Calculations on the reaction Ir(CH2CHCH2)3(g) + 9/2 N2H4(g) → Ir(s) + 9 HCN(g) + 12 H2(g) with ωB97M(2) with measured sublimation enthalpies (remark: the same calculation in ωB97M-V missed its lab check) yield a reaction enthalpy at 298 K of 6.41 eV.
With rev-vdW-DF2, we obtain for the band of the O-H stretch of hydrogen-bonded OH bonded to Si (one mode per cell) at the reacting site before the step O-H* + O-MoCl4* → (O)2MoCl3* + HCl (earlier: MoCl5 binds at O-H and loses Cl as HCl) on amorphous SiO2 with 4.1 OH per nm² (1.5 nm² cell) (remark: not checked against measurements; one small patch, and a learned potential made the glass) an infrared intensity I_⊥ (per cell, field perpendicular to the surface plane) of 4.7 km/mol.